Simulation summary

formula  symmetry  method  result
triclinic LiSc<sub>2</sub>Cr<sub>3</sub>O<sub>12</sub>C<sub>2</sub>  P-1  DFT-r2SCAN  modulus of rigidity 45 GPa; Young's modulus (Y) 114 GPa
triclinic Cu<sub>6</sub>Mo  P-1  DFT-r2SCAN  cell volume per atom 12 Å3/atom